Simulation summary

We ran scalar-relativistic ωB97M-V on the isolated neutral Mg–Si diatomic system (lowest electronic state found, relative to the separated-atom limit) (remark: not checked against measurements) and found that its interaction energy (0.8 Å apart) is 104.2 eV, its interaction energy (0.9 Å apart) is 67.64 eV, its interaction energy (1 Å apart) is 46.07 eV, its interaction energy (1.1 Å apart) is 32.65 eV, its interaction energy (1.2 Å apart) is 23.80 eV and its interaction energy (1.3 Å apart) is 17.61 eV.
We ran scalar-relativistic MP2 on the isolated neutral Rh–Hg diatomic system (lowest electronic state found, relative to the separated-atom limit) (remark: not checked against measurements) and found that its interaction energy (0.4 Å apart) is 8081.2 eV, its interaction energy (1 Å apart) is 286.1 eV, its interaction energy (1.1 Å apart) is 184.7 eV, its interaction energy (1.2 Å apart) is 120.4 eV, its interaction energy (1.3 Å apart) is 79.13 eV and its interaction energy (1.4 Å apart) is 51.19 eV.
We ran scalar-relativistic LDA on the isolated neutral S–Se diatomic system (lowest electronic state found, relative to the separated-atom limit) (remark: not checked against measurements) and found that its interaction energy (0.2 Å apart) is 10175.6 eV, its interaction energy (0.25 Å apart) is 6270.9 eV, its interaction energy (0.3 Å apart) is 4057.2 eV, its interaction energy (0.35 Å apart) is 2760.5 eV, its interaction energy (0.4 Å apart) is 1965.9 eV and its interaction energy (0.45 Å apart) is 1450.5 eV.
We ran scalar-relativistic Hartree-Fock on an isolated pair of neutral V and Pd atoms (lowest electronic state found, relative to the separate atoms) (remark: not checked against measurements) and found that its interaction energy (1.2 Å apart) is 46.22 eV, its interaction energy (1.3 Å apart) is 29.33 eV, its interaction energy (1.4 Å apart) is 18.91 eV, its interaction energy (1.5 Å apart) is 12.53 eV, its interaction energy (1.6 Å apart) is 8.332 eV and its interaction energy (1.8 Å apart) is 3.321 eV.
We ran scalar-relativistic CCSD(T) on the isolated neutral P–Os diatomic system (lowest electronic state found, relative to the separated-atom limit) (remark: not checked against measurements) and found that its interaction energy (0.25 Å apart) is 10557.0 eV, its interaction energy (0.6 Å apart) is 880.5 eV, its interaction energy (0.7 Å apart) is 520.0 eV and its interaction energy (0.8 Å apart) is 318.4 eV.
When the isolated neutral Ge–La diatomic system (lowest electronic state found, relative to the separated-atom limit) is calculated with scalar-relativistic CCSD(T) (remark: not checked against measurements), the interaction energy (0.4 Å apart) is 4939.1 eV, the interaction energy (0.45 Å apart) is 3467.8 eV, the interaction energy (0.5 Å apart) is 2518.7 eV, the interaction energy (0.6 Å apart) is 1426.2 eV, the interaction energy (0.7 Å apart) is 850.9 eV and the interaction energy (0.9 Å apart) is 316.1 eV.
When the isolated neutral Rh–I diatomic system (lowest electronic state found, relative to the separated-atom limit) is calculated with scalar-relativistic MP2 (remark: not checked against measurements), the interaction energy (1 Å apart) is 268.7 eV, the interaction energy (1.1 Å apart) is 172.4 eV, the interaction energy (1.2 Å apart) is 110.0 eV, the interaction energy (1.3 Å apart) is 70.01 eV, the interaction energy (1.4 Å apart) is 43.37 eV and the interaction energy (1.5 Å apart) is 26.31 eV.
When an isolated pair of neutral Sc and Sr atoms (lowest electronic state found, relative to the separate atoms) is calculated with scalar-relativistic CCSD(T) (remark: not checked against measurements), the interaction energy (0.4 Å apart) is 2707.2 eV, the interaction energy (0.45 Å apart) is 1916.4 eV, the interaction energy (0.5 Å apart) is 1403.5 eV, the interaction energy (0.6 Å apart) is 819.2 eV, the interaction energy (0.7 Å apart) is 509.6 eV and the interaction energy (0.8 Å apart) is 325.1 eV.
We ran scalar-relativistic ωB97M-V on the isolated neutral Xe–La diatomic system (lowest electronic state found, relative to the separated-atom limit) (remark: not checked against measurements) and found that its interaction energy (2.4 Å apart) is 3.342 eV, its interaction energy (2.6 Å apart) is 1.599 eV, its interaction energy (2.8 Å apart) is 0.729 eV, its interaction energy (3 Å apart) is 0.317 eV, its interaction energy (3.25 Å apart) is 0.109 eV and its interaction energy (3.5 Å apart) is 0.039 eV.
We ran scalar-relativistic MP2 on the isolated neutral N–Ne diatomic system (lowest electronic state found, relative to the separated-atom limit) (remark: not checked against measurements) and found that its interaction energy (0.3 Å apart) is 768.8 eV, its interaction energy (0.35 Å apart) is 539.5 eV, its interaction energy (0.4 Å apart) is 382.6 eV, its interaction energy (0.45 Å apart) is 274.5 eV, its interaction energy (0.5 Å apart) is 199.0 eV and its interaction energy (0.6 Å apart) is 108.0 eV.
When an isolated pair of neutral Pt and Au atoms (lowest electronic state found, relative to the separate atoms) is calculated with scalar-relativistic r²SCAN (remark: not checked against measurements), the interaction energy (1 Å apart) is 344.3 eV and the interaction energy (1.1 Å apart) is 216.9 eV.
When the isolated neutral Zr–Tl diatomic system (lowest electronic state found, relative to the separated-atom limit) is calculated with scalar-relativistic r²SCAN (remark: not checked against measurements; r2SCAN's free Zr atom has a configuration that isn't the lowest in CCSD(T); lacks spin-orbit coupling, which matters here), the interaction energy (1.8 Å apart) is 11.37 eV, the interaction energy (2 Å apart) is 4.602 eV, the interaction energy (2.2 Å apart) is 1.053 eV, the interaction energy (2.4 Å apart) is -0.685 eV and the interaction energy (2.6 Å apart) is -1.403 eV.
When an isolated pair of neutral Te and Ta atoms (lowest electronic state found, relative to the separate atoms) is calculated with scalar-relativistic Hartree-Fock (remark: not checked against measurements; lacks spin-orbit coupling, which matters here), the interaction energy (1.8 Å apart) is 10.99 eV, the interaction energy (2 Å apart) is 3.089 eV and the interaction energy (2.2 Å apart) is -0.420 eV.
We ran scalar-relativistic CCSD(T) on the isolated neutral N–P diatomic system (lowest electronic state found, relative to the separated-atom limit) (remark: not checked against measurements) and found that its interaction energy (0.35 Å apart) is 753.1 eV, its interaction energy (0.4 Å apart) is 532.7 eV, its interaction energy (0.45 Å apart) is 387.4 eV, its interaction energy (0.5 Å apart) is 289.4 eV, its interaction energy (0.6 Å apart) is 173.7 eV and its interaction energy (0.7 Å apart) is 111.5 eV.
When an isolated pair of neutral Ne and Xe atoms (lowest electronic state found, relative to the separate atoms) is calculated with scalar-relativistic MP2 (remark: the same calculation in r2SCAN missed its lab check on noble gases' repulsion below 80 eV), the interaction energy (0.2 Å apart) is 9632.2 eV, the interaction energy (0.25 Å apart) is 5938.8 eV, the interaction energy (0.3 Å apart) is 3944.2 eV, the interaction energy (0.35 Å apart) is 2756.7 eV, the interaction energy (0.4 Å apart) is 1967.2 eV and the interaction energy (0.5 Å apart) is 1052.8 eV.
When an isolated pair of neutral Cl and Re atoms (lowest electronic state found, relative to the separate atoms) is calculated with scalar-relativistic Hartree-Fock (remark: not checked against measurements; lacks spin-orbit coupling, which matters here), the interaction energy (1.6 Å apart) is 9.122 eV, the interaction energy (1.8 Å apart) is 2.289 eV and the interaction energy (2 Å apart) is -1.134 eV.
We ran scalar-relativistic CCSD(T) on the isolated neutral Ti–Os diatomic system (lowest electronic state found, relative to the separated-atom limit) (remark: not checked against measurements; lacks spin-orbit coupling, which matters here) and found that its interaction energy (1.6 Å apart) is -1.817 eV and its interaction energy (1.8 Å apart) is -4.721 eV.
We ran scalar-relativistic Hartree-Fock on an isolated pair of neutral Cu and Hf atoms (lowest electronic state found, relative to the separate atoms) (remark: not checked against measurements; lacks spin-orbit coupling, which matters here) and found that its interaction energy (1 Å apart) is 142.8 eV, its interaction energy (1.1 Å apart) is 88.33 eV, its interaction energy (1.2 Å apart) is 55.34 eV, its interaction energy (1.3 Å apart) is 35.21 eV, its interaction energy (1.4 Å apart) is 22.90 eV and its interaction energy (1.5 Å apart) is 15.29 eV.
We ran scalar-relativistic r²SCAN on a single gas-phase pair of neutral Be atoms (lowest electronic state found, relative to the separated-atom limit) (remark: not checked against measurements) and found that its interaction energy (0.25 Å apart) is 328.8 eV, its interaction energy (0.3 Å apart) is 228.4 eV, its interaction energy (0.35 Å apart) is 162.8 eV, its interaction energy (0.4 Å apart) is 118.7 eV, its interaction energy (0.45 Å apart) is 88.50 eV and its interaction energy (0.5 Å apart) is 67.56 eV.
When the isolated neutral He–Hg diatomic system (lowest electronic state found, relative to the separated-atom limit) is calculated with scalar-relativistic ωB97M-V (remark: not checked against measurements), the interaction energy (2.4 Å apart) is 0.272 eV, the interaction energy (2.6 Å apart) is 0.142 eV, the interaction energy (2.8 Å apart) is 0.071 eV and the interaction energy (3 Å apart) is 0.034 eV.
We ran scalar-relativistic Hartree-Fock on the isolated neutral Cr–Tl diatomic system (lowest electronic state found, relative to the separated-atom limit) (remark: not checked against measurements) and found that its interaction energy (0.7 Å apart) is 775.9 eV, its interaction energy (0.8 Å apart) is 460.5 eV and its interaction energy (0.9 Å apart) is 287.6 eV.
We ran scalar-relativistic MP2 on the isolated neutral Ag–Os diatomic system (lowest electronic state found, relative to the separated-atom limit) (remark: not checked against measurements; lacks spin-orbit coupling, which matters here) and found that its interaction energy (1.8 Å apart) is 7.148 eV, its interaction energy (2 Å apart) is 1.924 eV, its interaction energy (2.2 Å apart) is -0.292 eV and its interaction energy (2.4 Å apart) is -1.048 eV.
When the isolated neutral He–V diatomic system (lowest electronic state found, relative to the separated-atom limit) is calculated with scalar-relativistic ωB97M-V (remark: not checked against measurements), the interaction energy (0.25 Å apart) is 729.8 eV, the interaction energy (0.3 Å apart) is 489.0 eV, the interaction energy (0.35 Å apart) is 336.4 eV, the interaction energy (0.4 Å apart) is 237.4 eV, the interaction energy (0.45 Å apart) is 172.0 eV and the interaction energy (0.5 Å apart) is 127.9 eV.
When an isolated pair of neutral Br and Ta atoms (lowest electronic state found, relative to the separate atoms) is calculated with scalar-relativistic LDA (remark: not checked against measurements; lacks spin-orbit coupling, which matters here), the interaction energy (1.1 Å apart) is 127.4 eV, the interaction energy (1.2 Å apart) is 82.58 eV, the interaction energy (1.3 Å apart) is 52.16 eV, the interaction energy (1.4 Å apart) is 32.21 eV, the interaction energy (1.5 Å apart) is 19.06 eV and the interaction energy (1.6 Å apart) is 10.31 eV.